Calculated properties

r²SCAN-D4//ωB97X-D3(BJ) gives the pre-reaction complex of the gas-phase oxidative addition Rh(CH2CHCH2)(CO) + HBr → RhH(CH2CHCH2)Br(CO) (spin singlet) (remark: not checked against measurements) an enthalpy relative to the separated reactants at 298 K of -70.3 kJ/mol.

r²SCAN with HSE06 band edges gives ruthenium substituting for indium in ordered In0.25Al0.75P (P-43m) (ordered alloy, chemical potentials referenced to the elemental phases) (remark: not checked against measurements) a defect formation energy at mid-gap of 1.98 eV and an equilibrium charge state for a mid-gap Fermi level of 1 e.

rev-vdW-DF2 predicts that the band of the C-H stretch of CH bonded to two C (2 modes per cell) at the reacting site after the step aniline → NHPh* + H* (aniline dissociates at a bond to H) on adsorbate-free Co(0001) (lateral cell size 0.8 nm²) (remark: such values missed their lab check in r2SCAN+rVV10; the product may have lower forms) has an intensity-weighted band center in the harmonic approximation of 2989 1/cm.

rev-vdW-DF2 predicts that the band of the O-H stretch of weakly hydrogen-bonded OH bonded to Si (the lower in wavenumber of 2 such; one mode per cell) at the reacting site after the step O-Hf(C5H5)(OH)2* + H2O → O-Hf(OH)3* + CpH (earlier: HfCp(NMe2)3 binds at O-H and loses NMe2 as HNMe2, then H2O replaces the grafted group's NMe2 with OH, releasing HNMe2 (twice)) on α-cristobalite SiO2(101) with 4.9 single silanols per nm² (1.6 nm² cell) (remark: not checked against measurements; the product may have lower forms) has an absolute IR intensity A per cell (E-field perpendicular to the surface) of 2.0 km/mol.

r²SCAN ΔSCF on HSE06 geometries gives a Ga atom (bonded to 4 O at 1.80 to 1.88 Å; bonded to the added O; 2.9 Å into the amorphous InGaZnO4 from the interface) at interstitial O (charge 0; 1.7 Å into the amorphous InGaZnO4 from the interface) in a stack of amorphous SiO2 on amorphous InGaZnO4 (remark: atoms' shifts narrowly missed their lab check; one small model of the interface) a ΔBE (Ga 2p, same atom, with defect minus without) of -0.04 eV.

rev-vdW-DF2 predicts that the reaction Al(Cp)* → Al* + (Cp)* on Al/Ru-terminated RuAl(110) (remark: this method puts whole depositions too far uphill; an adsorbate's ring lies on the surface, and has nearly left its metal) has an energy of reaction with all species adsorbed separately of -0.39 eV.

r2SCAN meta-GGA predicts that substitutional P on a Ti site at the C54 TiSi2(001)/Ta-terminated WC-type TaN(0001) coincidence interface (lowest-energy configuration, one solute atom per 1.38 nm² of interface, 7:19 surface-cell coincidence, in-plane rotation of 4.2°, in-plane strains of -1.2% and -1.8% in TaN, a the shortest and c the longest lattice vector) (remark: an idealized interface, with no sites tried inside the TaN; the host has moments that may be an artifact) has a shortest P–Si interatomic distance involving the solute of 2.24 Å, a shortest P–Ti interatomic distance involving the solute of 2.71 Å, a shortest P–Ta interatomic distance involving the solute of 2.89 Å, a Bader charge of the phosphorus solute of -1.53 e and an atomic volume of the P solute (Voronoi) of 17.2 Å3.

HSE06 on r²SCAN geometries predicts that a Zn atom (bonded to 4 O; 3.60 Å from the defect) at interstitial H (charge +1; as a hydroxyl; nearest metals Zn at 2.4 Å, Zn at 2.5 Å, In at 2.6 Å, In at 2.7 Å and In at 2.7 Å) in a-In-Zn-O (cation ratio In:Zn = 1:3) (remark: such values missed their lab check; a learned potential made the glass) has an electric quadrupole interaction constant C_Q(⁶⁷Zn) of 20.3 MHz.

RPBE//rev-vdW-DF2 predicts that the reaction Rh(cod)(Cp)* + H* → Rh(cod)* + CpH* on Rh(111) precovered with 10.2 H per nm² (1.57 nm² cell, cod: 1,5-cyclooctadiene) (remark: a lower path may have been missed; only an estimate, as no saddle converged) has a ΔE‡ from the separately adsorbed reactants of 0.67 eV.

r2SCAN meta-GGA predicts that hydrogen at an interstitial site in zinc blende ZnS (F-43m) (net magnetization 0 μB (q = +1), 1 μB (q = 0)) (remark: a lower electronic state was found; one charge is never the lowest (negative U); one vibration describes it poorly; such barriers missed their lab check, and real ones can be far lower) has a classical activation energy for hole capture at charge 0, from the CC diagram of 0.19 eV.

r2SCAN meta-GGA gives an O atom (bonded to 2 Ga and 1 Zn; 3.76 Å from the defect) at an O vacancy (charge +2; the missing O was bonded to 1 In, 2 Ga and 1 Zn; nearest metals In at 2.1 Å, Zn at 2.3 Å, Ga at 2.4 Å, Ga at 2.4 Å and In at 2.8 Å) in amorphous phase of In-Ga-Zn-O with 1:3:2 cation stoichiometry (remark: such values missed their lab check; a learned potential made the glass) an electric quadrupole coupling constant C_Q of the O-17 nucleus of -4.73 MHz and a η (EFG) of 0.61.

PBEsol ΔSCF on HSE06 geometries predicts that a Zr atom (bonded to 6 O at 2.02 to 2.27 Å; 4.2 Å from the defect's centre; 4.9 Å into the amorphous ZrO2 from the interface) at interstitial H (charge +1; 2.4 Å into the amorphous ZrO2 from the interface) in a stack of amorphous ZrO2 on amorphous Al2O3 (remark: atoms' shifts narrowly missed their lab check; one small model of the interface) has a ΔBE (Zr 3d, same atom, with defect minus without) of 0.12 eV, an initial-state part of the defect-induced Zr 3d BE shift (same atom, with vs. without the defect) of 0.12 eV and a Zr 3d chemical shift due to final-state effects, relative to the same atom in the defect-free system of 0.00 eV.

LAK with a full core hole on r²SCAN geometries predicts that an O atom (neighbours Ga at 1.85 Å (which has 4 O), In at 2.09 Å (5 O), In at 2.14 Å (5 O)) in amorphous phase of In-Ga-Zn-O with 2:3:1 cation stoichiometry (no defects, quench #7, broadening = 1 eV, energy calibrated to expt. ZnO peak) (remark: not checked against measurements; a learned potential made the glass) has a σ_peak (O K-edge absorption, 1st of 5 peaks) of 0.90 Mb, an O K-edge absorption cross section at the 2nd of 5 peaks of 0.67 Mb, a photoabsorption cross-section σ at the 3rd of 5 O K-edge peaks of 0.73 Mb, an absolute height of the 4th of 5 oxygen K-edge XAS peaks of 0.43 Mb and an absolute height of the 5th of 5 oxygen K-edge XAS peaks of 0.39 Mb.

r2SCAN meta-GGA gives silver substituting for aluminum in luzonite Ga0.75Al0.25As (atomically ordered alloy) (remark: the spin is unsure) a N_unpaired (q = -1) of 1, a N_unpaired (q = -2) of 0.0 and a m_loc(Ag), q = -1, PAW-sphere projection of 0.14 Bohr magnetons.

ωB97X-D3(BJ) predicts that an intermediate of the gas-phase ligand exchange Ru(CH2CHCH2)2(cod) + Al(CH3)3 → Ru(CH2CHCH2)(CH3)(cod) + Al(CH2CHCH2)(CH3)2 (singlet, with both the old and the new bonds; cod: 1,5-cyclooctadiene) has an Al-C internuclear distance for the bond formed in going from reactants to products of 2.21 Å and a Mayer bond order of the Al–C bond formed in the reaction of 0.40.

r²SCAN with half a core hole gives an O atom (neighbours Ga at 1.91 Å (which has 5 O), Zn at 1.93 Å (4 O), Zn at 1.97 Å (5 O)) in amorphous phase of In-Ga-Zn-O with 2:1:2 cation stoichiometry (no defects, quench #6, broadening = 1 eV, energy calibrated to expt. ZnO peak) (remark: such values missed their lab check; a learned potential made the glass) an O K-edge absorption onset at a cross section of 0.25 Mb of 531.56 eV, a spectral centroid E_c of the oxygen K-edge absorption in the range 528 to 548 eV of 538.73 eV, a photon energy of the 1st of 2 absorption maxima at the oxygen K edge of 534.9 eV and an energy of the 2nd of 2 peaks in the O K-edge XANES of 543.4 eV.

harmonic transition-state theory on optB88-vdW//rev-vdW-DF2 predicts that the reaction Ru(C6H6)(chd)* + O* → Ru(cyclo[CCHCHCHCHCH])(chd)* + OH* on Ru(10-11) (chd: 1,3-cyclohexadiene) (remark: the same calculation in rev-vdW-DF2 missed its lab check on barriers) has a log10 of the forward reaction rate per site in s⁻¹ at unit coverages and 200 °C of 0.2, a log10 of the forward reaction rate per site in s⁻¹ at unit coverages and 300 °C of 2.5 and a log10 of the forward reaction rate per site in s⁻¹ at unit coverages and 400 °C of 4.1.

r²SCAN+rVV10 predicts that a Cl atom (in BCl2; bonded to B, and to Al of the surface) of the adsorbed product of the step BCl3 → BCl2* + Cl* on adsorbate-free Al(111) (coverage 0.91 × 10¹⁴ cm⁻²) (remark: the product may have lower forms) has a d_Cl-B of 1.91 Å, an adsorbate–substrate bond distance d(Cl–Al) of 2.44 Å and a height above the topmost non-hydrogen atom of the adsorbate-free surface of 2.5 Å.

LAK with a full core hole on r²SCAN geometries predicts that an O atom (neighbours Ga at 1.81 Å (which has 4 O), Ga at 1.81 Å (4 O), Zn at 2.07 Å (4 O); 3.29 Å from the defect) at an O vacancy (charge +2; the missing O was bonded to 2 Ga and 1 Zn; nearest metals Ga at 1.6 Å, Ga at 2.0 Å, Zn at 2.0 Å, Zn at 3.0 Å and Zn at 3.4 Å) in a-Ga-Zn-O (cation ratio Ga:Zn = 1:1) (broadened by 1 eV, energy scale aligned to the experimental peak of ZnO) (remark: not checked against measurements; a learned potential made the glass; includes a lasting rearrangement of the glass) has a σ_peak (O K-edge absorption, 1st of 2 peaks) of 1.11 Mb and an O K-edge absorption cross section at the 2nd of 2 peaks of 0.42 Mb.

HSE06 hybrid DFT gives silver substituting for aluminum in YAG (YAG) (Ia-3d) (site 16a, first coordination shell 6 × O, average site–O distance 1.92 Å) (remark: less sure for a partly filled d or f shell; the host's gap may be too narrow) a transition level ε(-/2-) measured from the VBM of 3.58 eV and a transition level ε(-/2-) measured down from the CBM of 2.71 eV.

r2SCAN meta-GGA gives a metal with a share of the trapped electrons at an O vacancy holding one H (charge -1; with two electrons trapped on metals) in a-Ga-Zn-O (cation ratio Ga:Zn = 5:1) (remark: such values missed their lab check; a learned potential made the glass; some sites include a lasting rearrangement of the glass) an absolute ⁷¹Ga C_Q (mean of 52 sites where that metal is Ga) of 24.0 MHz, a minimum magnitude of C_Q(⁷¹Ga) over 52 such Ga sites of 12.5 MHz, an upper end of the range of unsigned ⁷¹Ga quadrupole couplings C_Q at 52 such gallium sites of 39.1 MHz, a 1σ dispersion of the absolute quadrupole coupling constant C_Q of gallium-71 over 52 sites occupied by gallium of 6.0 MHz, a mean abs. C_Q(⁷¹Ga), 38 GaO_3 sites of 24.5 MHz and an average magnitude of ⁷¹Ga C_Q in GaO_3H_1 environments (7 sites) of 25.2 MHz.

r2SCAN meta-GGA gives a Si DB backed by three C atoms near the 4H-SiC(11-20)/SiO2 interface (0.8 Å into the 4H-SiC from interface 1, total charge +1, reaction: Si-H + H in a bond of the channel → bare Si + H2) (remark: one path at one site in one model; the bonds that change differ from those named; the H2 is bound to the site; may include a change elsewhere in the stack; the same calculation in HSE06 missed its lab check) a forward barrier height of 1.06 eV, a back-reaction barrier, E_b,rev of 0.78 eV and an energy of reaction (final minus initial state) of 0.28 eV.

B2GP-PLYP-D3(BJ)//ωB97X-D3(BJ) gives the appearance of Cl⁺ from gaseous VCl3(NiPr2) under electron impact (co-products: VCl2(NiPr2) + 2 e⁻) (remark: not checked against measurements; spin-contaminated) a 0 K thermochemical threshold energy of 15.58 eV.

HISS gives V_As near the interface of coherently strained In0.5Ga0.5As on InP(001) (in the In0.5Ga0.5As, 3.7 Å away from interface 1, site bonded to 2 gallium and 2 indium atoms) (remark: one site in one model; shallow levels aren't counted) a charge state with the lowest formation energy at every Fermi level in the In0.5Ga0.5As gap of 1 e.